Computed values

| compound | symmetry | theory | polycrystalline longitudinal elastic wave velocity vl [km s⁻¹] | aggregate shear-wave velocity VS [km s⁻¹] | θD from elastic constants [K] | experiment |
|---|---|---|---|---|---|---|
| Mg2HgSn | Fm-3m | DFT (LDA) | 3.344 | 1.653 | 199.7 | - |
| Ag₂Y₃ | Cmmm | DFT (PBEsol) | 3.763 | 1.947 | 220.8 | - |
| VLuBa₂O₆ | Fm3̄m | PET-OMAD-S (machine-learned potential) | 5.551 | 2.858 | 399.3 | - |
| CsBeAs | P63/mmc | DFT (PBEsol) | 4.085 | 2.497 | 278.9 | - |
| Nb₂ZrCN₂ | Imm2 | DFT (PBEsol) | 8.151 | 4.663 | 690.3 | - |
| HfTaGa | Fmmm | DFT (PBEsol) | 4.781 | 2.829 | 358.4 | - |
| InCu₂Eu₂ | Immm | DFT (r2SCAN) | 3.228 | 1.715 | 199.5 | - |
| Y6InBiO2 | Fm-3m | DFT (PBEsol) | 4.292 | 2.123 | 256.2 | - |
| WMoNb₄C₂N₄ | Cm | DFT (PBEsol) | 8.221 | 4.867 | 731.2 | - |
| Ni₂Gd₂Si₅Ge | Amm2 | DFT (PBEsol) | 5.526 | 3.098 | 408.2 | - |
| GaAlY₆N₂ | Fm3̄m | HISS | 6.255 | 3.875 | 458.7 | - |
| AgPdZr₄ | Cmmm | DFT (PBEsol) | 4.766 | 2.332 | 287.3 | - |
| antifluorite disodium selenide | - | DFT (LDA) | 4.252 | 2.427 | 276.4 | - |
| CdO | F-43m | DFT (PBEsol) | 4.387 | 1.548 | 206.7 | CdO (cubic, Fm-3m): Debye temperature = 415 K |
| PdHfBa₂O₆ | Fm3̄m | PET-OMAD-S (machine-learned potential) | 5.974 | 3.445 | 479.5 | - |
| Nb2MoRu9 | P-3m1 | DFT (PBEsol) | 6.609 | 3.626 | 497.9 | - |